Computed values

Crystal  Symmetry  Functional  Calculated band gap [eV]
hexagonal KLiS  P6$_{3}$/mmc, No. 194  DD-r2SCANH  4.9